Calculated properties

At the r2SCAN meta-GGA level, the 10 non-hydroxyl O atoms (those within 4 Å of the defect) at interstitial H (charge -1; as a hydroxyl; nearest metals Ga at 2.5 Å, Zn at 2.7 Å, In at 3.0 Å, In at 3.2 Å and Zn at 3.6 Å) in amorphous InGaZnO4 (remark: not checked against measurements; a learned potential made the glass; metals trap two of the electrons, and in HSE06 such forms are almost never as stable as charge +1; includes a lasting rearrangement of the glass; without the cell's charged background, about 0.2 eV higher per unit of positive charge) shows a mean initial-state ΔE$_B$(O 1s) relative to the same atoms with no defect of 0.03 eV.

According to r2SCAN meta-GGA, the 10 O atoms (those within 4 Å of the defect) at an O vacancy (charge +2; the missing O was bonded to 2 In and 1 Ga; nearest metals In at 2.3 Å, In at 2.4 Å, Ga at 2.6 Å, Zn at 3.4 Å and Ga at 3.5 Å) in a-InGaZnO (In:Ga:Zn = 3:1:2) (remark: not checked against measurements; a learned potential made the glass; without the cell's charged background, about 0.2 eV higher per unit of positive charge) has a mean initial-state ΔE$_B$(O 1s) relative to the same atoms with no defect of 0.17 eV.